First-principles data

VASP (PBE) gives Ge-doped Si(001) with −1% applied strain in Te ambient (Δμ_Te = −0.65 eV) a surface energy σ of 0.848 J m⁻², a mean surface stress ⟨f⟩ of -1.24 N/m, a distance in μ from phase coexistence of 0.37 eV and an energy of segregation of -0.145 eV.